{"compound": "Zr2AuAl2", "space_group": "P4/mbm", "method": "WC", "DOS near EF (about ±0.2 eV) [states/eV per atom]": 0.372}
{"compound": "full-Heusler HfPd₂Sn(110) surface", "system": "9.2 Å thick film", "method": "HISS", "DOS near EF (about ±0.2 eV) [states/eV per atom]": 0.366}
{"compound": "hexagonal PdSn", "space_group": "P6₃/mmc", "method": "HISS", "DOS near EF (about ±0.2 eV) [states/eV per atom]": 0.383, "mean magnitude of the group velocity on the Fermi surface [10⁵ m/s]": 10.12}
{"compound": "Ag2Al", "space_group": "C2/c", "system": "(100) surface, 7.1 Å film", "method": "DFT-HSE06", "DOS near EF (about ±0.2 eV) [states/eV per atom]": 0.226}
{"compound": "orthorhombic Ta₂W(001) surface", "space_group": "Cmcm", "system": "9.2 Å thick film", "method": "mBEEF", "DOS near EF (about ±0.2 eV) [states/eV per atom]": 0.927}
{"compound": "orthorhombic TaPd₆Cu₅(010) surface", "space_group": "Cmmm", "system": "17.6 Å thick film", "method": "DFT-HSE06", "DOS near EF (about ±0.2 eV) [states/eV per atom]": 0.241}
{"compound": "trigonal Y₂CuAl₃(112̄0) surface", "space_group": "P3m1", "system": "8.9 Å thick film", "method": "DFT-HSE06", "DOS near EF (about ±0.2 eV) [states/eV per atom]": 0.518}
{"compound": "Ti₃RhPt₂", "system": "(110) surface slab, ~8 Å slab cut parallel to {110} of the tetragonal parent structure, with Ni occupying the outermost Pt sites", "method": "DFT-r2SCAN", "DOS near EF (about ±0.2 eV) [states/eV per atom]": 1.318}
{"compound": "Fe2Co2Ni", "space_group": "I4mm", "system": "(100) surface, 6.1 Å film", "method": "HSEsol", "remark": "doubtful: the run may have ended in a false, metastable or unconverged electronic or spin state", "DOS near EF (about ±0.2 eV) [states/eV per atom]": 0.277, "degree of spin polarisation around EF [%]": -29.34, "maximum site-projected spin moment [μB]": 3.261}
{"compound": "cubic ScHfIrPd(110) surface", "space_group": "F4̄3m", "system": "9.2 Å thick film", "method": "HISS+SOC", "remark": "doubtful", "DOS near EF (about ±0.2 eV) [states/eV per atom]": 0.424}
{"compound": "Mg3Y3Zn2Al", "space_group": "P-62m", "method": "HISS", "DOS near EF (about ±0.2 eV) [states/eV per atom]": 0.365}
{"compound": "orthorhombic CaLaNiCu(110) surface", "space_group": "Amm2", "system": "7.1 Å thick film", "method": "DFT-HSE06", "DOS near EF (about ±0.2 eV) [states/eV per atom]": 0.473}